First-principles data

Calculations on anatase-type TiO₂ with Zr occupying 1 of the Ti sites in 8 formula units ((101) film at +2% biaxial strain, space group P1, the ideal anatase cell's axes, single domain at 0 K and fixed strain) with r2SCAN+rVV10 with PBEsol's Born charges and ε∞ (remark: this method missed its lab check; the cell is polar, so this may be a frozen ferroelectric's response) yield a cross-plane relative permittivity εr from the D–E chord between ±1 MV/cm of 53.4, a through-thickness polarization induced by a 1 MV/cm field (polarity with the weaker response) of 4.52 μC/cm² and an energy stored per unit volume at a through-thickness field of 1 MV/cm of the stiffer polarity of 2.22 J/cm³. Calculations on rutile TiO2 ((100) film at -0.5% biaxial strain, space group Pnnm, the ideal rutile cell's axes, single domain at 0 K and fixed strain) with r2SCAN+rVV10 with PBEsol's Born charges and ε∞ (remark: this method missed its lab check; undoped rutile TiO2 comes out much too soft) yield a cross-plane relative permittivity εr from the D–E chord between ±1 MV/cm of 205, an induced out-of-plane polarisation at a field of 1 MV/cm of 18.07 μC/cm² and a stored energy density at an out-of-plane field of 1 MV/cm of 8.16 J/cm³. Calculations on Sn-doped rutile TiO₂ (1 Sn replacing Ti in 8 formula units) ((001) epilayer, in-plane biaxial strain 0%, space group C2/m, rutile prototype axes a ≤ b, monodomain, strain clamped, T = 0 K) with r2SCAN+rVV10 with PBEsol's Born charges and ε∞ (remark: this method missed its lab check; undoped rutile TiO2 comes out much too soft) yield a cross-plane relative permittivity εr from the D–E chord between ±1 MV/cm of 182, an induced out-of-plane polarisation at a field of 1 MV/cm of 16.03 μC/cm² and a stored energy density at an out-of-plane field of 1 MV/cm of 7.32 J/cm³. Calculations on perovskite SrTiO3 with 1 Ba for Sr in 4 formula units (stress-free, space group Pmm2, pseudocubic axes a ≤ b ≤ c, single domain at 0 K and fixed strain) with LDA (remark: the same calculation in r2SCAN+rVV10 missed its lab check; a lower form of the perovskite cell exists; the cell is polar, so this may be a frozen ferroelectric's response; its symmetry isn't settled; omits the quantum motion that keeps real SrTiO3 non-polar) yield an εr along a between E = −1 and +1 MV/cm of 229, a field-induced polarization along a at 1 MV/cm of 20.16 μC/cm² and an a-axis stored energy density U at 1 MV/cm of 5.59 J/cm³. With LDA, we obtain for perovskite-type SrTiO₃ incorporating 2 H in the interstices and 1 vacancy on the Sr sublattice per 4 formula units (lowest-energy ordering found, stress-free Cm structure, pseudocubic setting with a ≤ b ≤ c, clamped single-domain response at 0 K) (remark: the same calculation in r2SCAN+rVV10 missed its lab check; the cell is polar, so this may be a frozen ferroelectric's response; omits the quantum motion that keeps real SrTiO3 non-polar) an εr along a between E = −1 and +1 MV/cm of 201, an induced polarization along the a axis at 1 MV/cm for the stiffer field polarity of 15.71 μC/cm², an energy storage density at 1 MV/cm along the a axis, in the stiffer sense of 4.93 J/cm³, a polarization change ΔP along a under 1 MV/cm applied in the dielectrically softer sense of 19.67 μC/cm² and an ESD at 1 MV/cm along a (softer bias polarity) of 5.32 J/cm³. Calculations on the 16-formula-unit anatase TiO₂ cell containing 1 Be_Ti and 1 oxygen vacancy (V_O) (lowest-energy configuration found, relaxed to zero stress, space group P1, parent anatase axes with a ≤ b, single domain at 0 K and constant strain) with LDA (remark: the same calculation in r2SCAN+rVV10 missed its lab check; the cell is polar, so this may be a frozen ferroelectric's response) yield an εr along b between E = −1 and +1 MV/cm of 42.3, a ΔPb at 1 MV/cm (stiffer polarity) of 3.65 μC/cm², a stored energy density at 1 MV/cm along the b axis for the stiffer field polarity of 1.82 J/cm³, a ΔPb from 0 to 1 MV/cm (E ∥ b, softer sense) of 3.67 μC/cm² and an energy storage density at 1 MV/cm along b, in the softer direction of 1.83 J/cm³. With r2SCAN+rVV10 with PBEsol's Born charges and ε∞, we obtain for perovskite-phase SrTiO₃ with Ba occupying 3 of the Sr sites in 4 formula units (lowest-energy configuration found, zero stress, space group Pm, pseudocubic axes a ≤ b ≤ c, single-domain response at 0 K and constant strain) (remark: this method missed its lab check; a lower form of the perovskite cell exists; seems to include a switch that may be irreversible; the cell is polar, so this may be a frozen ferroelectric's response; omits the quantum motion that keeps real SrTiO3 non-polar) an εr along a between E = −1 and +1 MV/cm of 268, an induced polarization along the a axis at 1 MV/cm for the stiffer field polarity of 5.30 μC/cm², an energy storage density at 1 MV/cm along the a axis, in the stiffer sense of 2.48 J/cm³, a polarization change ΔP along a under 1 MV/cm applied in the dielectrically softer sense of 41.91 μC/cm² and an ESD at 1 MV/cm along a (softer bias polarity) of 4.10 J/cm³. With LDA, we obtain for a rutile-type TiO₂–HfO₂ superlattice with (001) interfaces (3 and 3 cation planes in turn, stress-free, space group Amm2, the ideal rutile cell's axes a ≤ b, single domain at 0 K and fixed strain) (remark: the same calculation in r2SCAN+rVV10 missed its lab check; functionals give different space groups; the cell is polar, so this may be a frozen ferroelectric's response; undoped rutile TiO2 comes out much too soft) a cross-plane relative permittivity εr between applied fields of ±1 MV/cm of 62.6, an induced dipole moment per unit volume perpendicular to the layers at 1 MV/cm of 5.46 μC/cm² and an energy stored per unit volume at 1 MV/cm along the layer normal of 2.71 J/cm³. With LDA, we obtain for a rutile-type TiO₂–SnO₂ superlattice with (100) interfaces (cation planes per layer: 3/1, stress-free, SG P2/m, axes: ideal rutile, single domain, const. strain, T = 0 K) (remark: the same calculation in r2SCAN+rVV10 missed its lab check; functionals disagree on whether it's polar; undoped rutile TiO2 comes out much too soft) a cross-plane relative permittivity εr between applied fields of ±1 MV/cm of 40.7, an induced dipole moment per unit volume perpendicular to the layers at 1 MV/cm of 3.52 μC/cm² and an energy stored per unit volume at 1 MV/cm along the layer normal of 1.76 J/cm³. Calculations on rutile TiO2 ((111) film strained 50% of the way to the lattice of WO2, space group C2/c, the ideal rutile cell's axes a ≤ b, single domain at 0 K and fixed strain) with LDA (remark: the same calculation in r2SCAN+rVV10 missed its lab check; undoped rutile TiO2 comes out much too soft) yield a cross-plane relative permittivity εr from the D–E chord between ±1 MV/cm of 154, an induced out-of-plane polarisation at a field of 1 MV/cm of 13.55 μC/cm² and a stored energy density at an out-of-plane field of 1 MV/cm of 6.59 J/cm³. Calculations on BaZrO₃ with the perovskite structure ((001) film, 0% epitaxial strain, C2/m phase, pseudocubic a ≤ b, monodomain, at constant strain and T = 0 K) with GGA-PBEsol (remark: not checked against measurements; its symmetry isn't settled) yield a cross-plane relative permittivity εr from the D–E chord between ±1 MV/cm of 54.3, an induced out-of-plane polarisation at a field of 1 MV/cm of 4.72 μC/cm² and a stored energy density at an out-of-plane field of 1 MV/cm of 2.39 J/cm³. With LDA, we obtain for a (110) superlattice of perovskite SrTiO3 and LaAlO3 (1 and 1 cation planes in turn, stress-free, space group Pmma, pseudocubic axes a ≤ b, single domain at 0 K and fixed strain) (remark: the same calculation in r2SCAN+rVV10 missed its lab check; its symmetry isn't settled; omits the quantum motion that keeps real SrTiO3 non-polar) a cross-plane relative permittivity εr between applied fields of ±1 MV/cm of 48.0, an induced dipole moment per unit volume perpendicular to the layers at 1 MV/cm of 4.16 μC/cm² and an energy stored per unit volume at 1 MV/cm along the layer normal of 2.08 J/cm³.